Formula & Case & Method & Remark & ⁷¹Ga NMR quadrupolar coupling parameter C_Q [MHz] \\
\hline
low-density a-InGaZnO$_4$ model with ρ = 4.75 g·cm⁻³ & Ga atom (bonded to 4 O; 3.95 Å from the defect) at interstitial H (charge -1; as a hydroxyl; nearest metals Ga at 2.4 Å, Zn at 2.5 Å, In at 2.5 Å, Zn at 3.0 Å and In at 3.0 Å) & LAK on r2SCAN geometries & such values missed their lab check; a learned potential made the glass; it may ionize in a larger cell; metals trap two of the electrons, and in HSE06 such forms are almost never as stable as charge +1 & 28.1 \\